Q: What does DFT-LDA give for Ag2ZnGeSe2S2 (C2)?
A: The energy of formation is -0.35 eV/atom.